Computed values

According to hybrid DFT (HSE06), Be2Zn4As3N9 (space group Cmc21, orthorhombic) has a calculated bandgap energy of 3.8 eV. At the hybrid DFT (HSE06) level, CdMg2O3 (space group P-3m1, trigonal) shows a calculated bandgap energy of 3.7 eV.